Computed values

At the DD-r²SCANH with spin-orbit coupling level, BiCuO2 (space group P21/m) shows a calculated band gap of 1.88 eV. At the r²SCANh level, Bi8Ir7SbO32 (space group P1) shows a calculated band gap of 0.42 eV. According to GW (G₀W₀@r²SCAN), K2Pt(CN)6 (space group P-31m) (start: r²SCAN) has a calculated band gap of 9.30 eV. According to HSE06 hybrid DFT, inverse spinel Mg2SnO4 (space group Imma) has a calculated band gap of 4.48 eV.